First-principles data

melt-quenched amorphous InGaZnO$_4$ (quench rate 3 K/ps), In atom (bonded to 6 O at 2.05 to 2.56 Å), no defects, quench #3
functional: r²SCAN with semicore states
remark: such values missed their lab check, which had only other elements; a learned potential made the glass
quadrupole coupling C_Q of ¹¹⁵In: -408 MHz